Calculated properties

## clean Mo(110), reaction C5H9O* → C4H9* + CO* at a full inhibitor layer of pivalic acid (bound by tBuCOOH → C5H9O* + O* + ½ H2; 2.6 per nm²), 1.54 nm² supercell
r²SCAN+rVV10 results
Bader net atomic charge of the reacting Mo at the saddle point: 0.41 e